{"formula": "bare monoclinic ZrO2(-111)", "case": "N atom (in H6NSi2; bonded to 2 Si, and to Zr of the surface) of reacted trisilylamine (split into SiH3 (on O) and H6NSi2 (on Zr)), coverage 0.75 per nm²", "xc": "PBEsol ΔSCF on r²SCAN+rVV10 geometries", "remark": "its lab check passed, but had no case like this; other products may be lower", "core-level N 1s binding energy (from the vacuum level of the adsorbate-free surface, calibrated to one measured line) [eV]": 401.87}
{"formula": "reaction Mo(CH2CHCH2)Cp(CO)* → Mo(CH2CHCH2)(CO)* + (Cp)* on Mo(111)", "xc": "harmonic transition-state theory on optB88-vdW//rev-vdW-DF2", "remark": "the same calculation in rev-vdW-DF2 missed its lab check on barriers; DFT didn't follow the whole path", "log10 of the forward rate constant in s⁻¹ (200 °C)": 9.7, "log10 of the forward rate constant in s⁻¹ (300 °C)": 10.4, "log10 of the forward rate constant in s⁻¹ (400 °C)": 10.9, "log10 of the backward rate constant in s⁻¹ (300 °C, per site at unit coverages)": 5.2}
{"formula": "short-circuited Ru(0001)/wurtzite AlN(0001)/Ru(0001) capacitor", "case": "12 cation planes thick, hcp Ru strained to fit the film, abrupt single-domain model", "xc": "r²SCAN+rVV10", "remark": "not checked against measurements; sensitive to the k-mesh", "electric displacement field in the film's middle [μC/cm²]": 135.6}
{"formula": "I transfer from adsorbed SiH₂I to the Ni/Si-terminated NiSi(010) surface (unit cell with b < a < c) to give SiH₂* and I*", "xc": "optB88-vdW//rev-vdW-DF2", "remark": "the same calculation in rev-vdW-DF2 missed its lab check", "activation barrier from the adsorbed reactant [eV]": 0.29}
{"formula": "gas-phase reaction Al(CH3CH(CH3)O)(N(CH3)2)2 → Al(N(CH3)2)2(CH3CHO) + CH3", "xc": "ωB97M(2)//PBE0-D3(BJ)", "remark": "not checked against measurements", "reaction enthalpy at 298 K [kJ/mol]": 362.6}
{"formula": "gas-phase reaction CH3CH2SH + Si(OCH3)(OSiH3)3 → CH3OH + Si(OSiH3)3(SCH2CH3)", "case": "second reactant: a molecular model of a methoxy group; surface modeled: silica", "xc": "ωB97X-D3(BJ)", "H-S distance (reacting bond in the first reactant) [Å]": 1.34, "H-S Mayer bond order (reacting bond in the first reactant)": 0.97, "Si-O distance (reacting bond in the second reactant) [Å]": 1.62, "Si-O Mayer bond order (reacting bond in the second reactant)": 1.24, "Hirshfeld charge on the Si at the reaction site in the second reactant [e]": 0.6}
{"formula": "Ru-site Co in the Σ5 (310)/[001] symmetric tilt GB of RuAl with the CsCl structure", "case": "areal solute density 1.18 atoms/nm²", "xc": "PBEsol + Landauer transport", "remark": "the same calculation in r2SCAN missed its lab check on pure metals' clean boundaries; what a magnetic solute adds depends strongly on the functional; may not be converged", "specific resistance of one spin channel alone (spin up) [fΩ m²]": 4.11, "specific resistance of one spin channel alone (spin down) [fΩ m²]": 4.18}
{"formula": "Ni₂Al₃", "sg": "P3̄m1, #164", "case": "Ni on Al's site paired with one Al vacancy", "xc": "r2SCAN", "remark": "this method missed its lab check on diffusion in compounds; its lowest form is Ni vacancy plus 2 × Ni on Al's site", "effective formation energy (stoichiometric crystal at 300 °C) [eV]": 5.39}
{"formula": "SrAs₃", "sg": "C2/m, #12", "case": "DFT structure at the r2SCAN level, a axis longest and c shortest", "xc": "HSE06 + Boltzmann transport with a constant mean free path", "remark": "not checked against measurements; without dispersion, so weakly bound layers or chains may lie too far apart; its Fermi surface is small, so slight doping could change this greatly; this method found a gap on its coarse mesh, which may be false", "transverse orbital magnetoresistance Δρ/ρ (averaged over three axes, with field times mean free path at 100 T nm) [%]": 15, "transverse orbital magnetoresistance Δρ/ρ (averaged over three axes, with field times mean free path at 1000 T nm) [%]": 510, "longitudinal orbital magnetoresistance Δρ/ρ (averaged over three axes, with field times mean free path at 100 T nm) [%]": 4.7, "longitudinal orbital magnetoresistance Δρ/ρ (averaged over three axes, with field times mean free path at 1000 T nm) [%]": 21}
{"formula": "LaPt", "sg": "Cmcm, #63", "xc": "r2SCAN", "remark": "not checked against measurements", "ballistic conductance per area (across the (001) plane) [×10¹⁵ S/m²]": 0.796, "ballistic conductance per area (across the (100) plane) [×10¹⁵ S/m²]": 0.626, "ballistic conductance per area (across the (010) plane) [×10¹⁵ S/m²]": 0.550, "ballistic conductance per area (across the (110) plane) [×10¹⁵ S/m²]": 0.636, "ballistic conductance per area (across the (101) plane) [×10¹⁵ S/m²]": 0.741, "ballistic conductance per area (across the (011) plane) [×10¹⁵ S/m²]": 0.762}
{"formula": "Ba-doped monoclinic ZrO₂ (P21/c) with Ba on 3.12% of cation sites and charge-compensating vacancies on 1.56% of O sites", "case": "lattice-matched to the polar phase's (111) plane under +3% biaxial strain, own minimum-energy orientation, cation disorder from a single Zr₃₁BaO₆₃ SQS", "xc": "r²SCAN+rVV10", "effective coordination number of Ba": 6.2, "mean bond length of Ba [Å]": 2.587, "effective coordination number of Zr": 6.6, "mean bond length of Zr [Å]": 2.142, "effective coordination number of O": 3.3, "mean bond length of O [Å]": 2.142}
{"formula": "amorphous InGaZnO₄", "case": "O atom (bonded to 1 In, 1 Ga and 2 Zn; 3.63 Å from the defect) at interstitial H (charge +1; as a hydroxyl; nearest metals Ga at 2.3 Å, Zn at 2.5 Å, Zn at 2.5 Å, In at 2.6 Å and Zn at 2.7 Å)", "xc": "r2SCAN", "remark": "not checked against measurements; a learned potential made the glass; without the cell's charged background, about 0.2 eV higher per unit of positive charge; with the core hole its sign may differ", "initial-state O 1s binding-energy shift (relative to its element's mean in the defect-free film) [eV]": 0.40, "initial-state O 1s binding-energy shift (relative to the same atom without the defect) [eV]": 0.18}
{"formula": "cuprite Cu₂O", "case": "interstitial Cr atom (Crᵢ)", "xc": "r²SCAN with HSE06 band edges", "remark": "a lower state may be missing; the guest may have taken a host atom's site; spin-orbit coupling matters here, and is left out; less sure for a partly filled d or f shell", "transition level above valence band (+2/+1) [eV]": 0.52, "transition level below conduction band (+2/+1) [eV]": 1.51, "transition level above valence band (+1/0) [eV]": 1.20, "transition level below conduction band (+1/0) [eV]": 0.83}
{"formula": "free-standing monolayer 1T-SnSe2", "xc": "HSE06", "remark": "such values missed their lab check", "valence band maximum relative to the vacuum level [eV]": -6.58}
{"formula": "[VOCl₂(H₂O)₃] species in an aqueous medium", "case": "spin doublet, distorted octahedral coordination", "xc": "B3LYP-D4/C-PCM with no outer waters", "highest harmonic wavenumber [cm-1]": 3832}
{"formula": "gas-phase DEA pathway of Sb(NH₂)₃ with Sb(NH₂)₂⁻ as the ionic fragment and NH₂ as the neutral fragment", "xc": "ωB97M-V//ωB97X-D3(BJ)", "remark": "not checked against measurements", "thermochemical threshold energy at 0 K [eV]": 1.99}